At the r²SCAN+U level, MnAs$_2$O$_4$ (P4$_2$/mbc, tetragonal) shows a density of 4.20 g/cm³ and an energy above competing phases of 18 meV/atom.
According to r2SCAN meta-GGA, ZrFe$_4$Al$_8$ (I4/mmm, tetragonal) has a density of 4.81 g/cm³, an energy above competing phases of -30 meV/atom, a cohesive energy of 4.46 eV/atom and a states at Fermi level of 0.42 per eV per atom.
According to r²SCAN+rVV10, In2VSe4 (P-3m1) has a density of 5.35 g/cm³, an energy above competing phases of 9 meV/atom and a cohesive energy of 3.79 eV/atom.
At the r2SCAN meta-GGA level, NbFe$_3$Ni$_{12}$ (P4/mmm, tetragonal) shows a density of 8.97 g/cm³, an energy above competing phases of 23 meV/atom, a cohesive energy of 4.91 eV/atom and a states at Fermi level of 0.56 per eV per atom.
According to r2SCAN meta-GGA, Hg$_3$BeS$_4$ (I-42m, tetragonal) has a density of 6.84 g/cm³, an energy above competing phases of 50 meV/atom and a cohesive energy of 2.56 eV/atom.
According to r2SCAN meta-GGA, defect chalcopyrite HgGa$_2$S$_4$ has a density of 4.85 g/cm³, an energy above competing phases of -28 meV/atom and a cohesive energy of 3.24 eV/atom. As measured, HgGa2S4 (I-4) has a density of 4.9 g/cm³.
At the r2SCAN meta-GGA level, TaBO4 (I41/amd) shows a density of 8.00 g/cm³, an energy above competing phases of -68 meV/atom and a cohesive energy of 7.18 eV/atom. In the lab, it shows a density of 7.86 g/cm³ (behierite).
At the r2SCAN meta-GGA level, CaMgNi$_4$ (F-43m, cubic) shows a density of 5.93 g/cm³, an energy above competing phases of 7 meV/atom, a cohesive energy of 3.86 eV/atom and a states at Fermi level of 0.71 per eV per atom.
According to r2SCAN meta-GGA, Fe$_3$CoGa (Cm, monoclinic) has a density of 8.23 g/cm³, an energy above competing phases of 57 meV/atom, a cohesive energy of 4.43 eV/atom and a states at Fermi level of 0.44 per eV per atom.
According to r²SCAN+rVV10, CuMnP$_2$Se$_6$ (C2, monoclinic) has a density of 4.80 g/cm³, an energy above competing phases of 3 meV/atom, a cohesive energy of 3.40 eV/atom and a states at Fermi level of 0.33 per eV per atom.
At the r2SCAN meta-GGA level, Ag$_2$HgSiSe$_4$ (I-42m, tetragonal) shows a density of 6.10 g/cm³, an energy above competing phases of 16 meV/atom and a cohesive energy of 2.94 eV/atom.
According to r²SCAN+U+rVV10, LuWO$_4$ (P2/c, monoclinic) has a density of 10.04 g/cm³ and an energy above competing phases of 8 meV/atom.